Computed values

According to r2SCAN+SOC, a neutral Ir vacancy in Ba2IrPtGe (P4/nmm) (30-atom cell, from the pure elements) has a defect formation energy of 1.15 eV.

At the MACE-MPA-0 (machine-learned potential) level, CaCuAs (P-62m) shows an elastic constant C44 of 44.49 GPa, a Poisson's ratio (Hill average) of 0.279, a longitudinal speed of sound in a polycrystal of 4.591 km/s, a transverse speed of sound in a polycrystal of 2.541 km/s and an elastic Debye temperature of 314.3 K.

According to HISS, Ti substituting for Zr (8-fold site) in Zr5Pb3 (P63/mcm) (1 in 20) has a density of states within about 0.4 eV of the Fermi level of 0.442 states/eV per atom.

According to GGA-PBEsol, ScPdIn$_2$ (Cmcm, #63) has a volume of 20.1 Å³ per atom.

According to MACE-MPA-0+D3(BJ) (machine-learned potential), RbAgO2 (Cmcm) (remark: doubtful: it relaxed to a cell whose proportions differ from the given one's by over 8%) has an energy of formation of -0.80 eV per atom.

According to PBEsol+D3(BJ), In$_2$Al$_2$SSe$_3$ (Pm, #6) has an energy of formation of -0.61 eV per atom.

According to DD-r2SCANH, a neutral vacant Al site (VAl) (site 4 of 4) in Sc$_2$GaAl$_5$N$_8$ (Cm, #8) (64-atom simulation cell) (remark: doubtful) has a calculated widest gap near the Fermi level of 2.259 eV.

According to N12, a (010)-oriented CsRbHOCl surface (Cm, #8) (6.5 Å thick layer) (remark: doubtful: it includes the strain energy of another functional's geometry) has a surface energy of 0.23 J/m².

At the HSE level, Ta$_3$W$_2$Mo$_4$ (P-3m1, #164) shows a density of states within about 0.4 eV of the Fermi level of 0.409 states/eV per atom.

According to r2SCAN+rVV10, a (001)-oriented FeTeO$_3$F surface (P2$_1$/c, #14) (18.5 Å thick layer) (remark: not the ground state; doubtful: it includes the strain energy of another functional's geometry) has a surface energy of 1.49 J/m².

At the DFT-LDA level, a (100)-oriented NaAgF$_2$ surface (R-3m, #166) (13.6 Å thick layer) (remark: doubtful: it includes the strain energy of another functional's geometry) shows a surface energy of 0.31 J/m².

According to DFT-LDA, a (001)-oriented UPt surface (Cmcm, #63) (6.0 Å thick layer) (remark: doubtful) has a surface energy of 1.85 J/m².

At the GGA-PBEsol level, Nb on the Mo site (NbMo) (site 1 of 3) in Ta$_2$Mo$_3$C$_2$N$_3$ (P3m1, #156) (sublattice concentration 1/12) shows a density of states within about 0.4 eV of the Fermi level of 0.211 states/eV per atom.

According to GGA-PBEsol, MgMnIn$_4$Se$_8$ (R3m, #160) (remark: doubtful) has a net moment of 0.34 μB per atom.

At the HSEsol level, Ta$_2$Nb$_3$Au (Cmmm, #65) shows a calculated band gap of 0.00 eV.

According to HSE12s, a (010)-oriented WTi$_3$O$_8$ surface (Immm, #71) (9.8 Å thick layer) has a calculated band gap of 0.00 eV.

At the r²SCAN level, Bi on the W site (BiW) (site 3 of 3) in HfW$_3$N$_2$ (P4mm, #99) (with 16.7% bismuth) shows a density of states within about 0.4 eV of the Fermi level of 0.366 states/eV per atom.

At the SevenNet-l3i5 (machine-learned potential) level, a neutral Hf-on-In antisite in Hf2Zn3In (Fmmm) (36-atom cell, from the pure elements) shows a defect formation energy of 0.84 eV.

According to HSE12s, a (010)-oriented Ca$_2$Cu$_2$Ga surface (C2/c, #15) (11.1 Å thick layer) (remark: doubtful: it includes the strain energy of another functional's geometry) has a surface energy of 0.84 J/m².

According to r²SCAN, a (100)-oriented TiMnSb surface (P4/nmm, #129) (8.1 Å thick layer) (remark: doubtful) has a net moment of 0.33 μB per atom.

According to DFT-LDA, Ti$_3$NbAl$_{12}$ (Im-3m, #229) has a density of states within about 0.4 eV of the Fermi level of 0.589 states/eV per atom.

At the HSE level, Au5Cu (Cmmm) shows a calculated band gap of 0.00 eV.

At the DFT-LDA level, a freestanding sheet of CdClI (P2$_1$/m, #11) (2 layers thick) shows an electron affinity of 4.18 eV.

At the r²SCAN level, a (11-20)-oriented HfTiN$_2$ surface (R-3m, #166) (7.7 Å thick layer) shows a calculated band gap of 0.00 eV.